Computed values

Calculations on a freestanding rutile-type TiO2 (P42/mnm) nanosheet with (110) faces and a thickness of 4 cation layers (2×1 slab, coverage of 5 H2O per 38 Å² on each face) with r2SCAN+rVV10 (remark: not checked against measurements; these methods wrongly put other TiO2 phases below rutile) yield an energy with respect to bulk rutile (P42/mnm) and gas-phase H2O at 0 K of -287.0 meV per cation.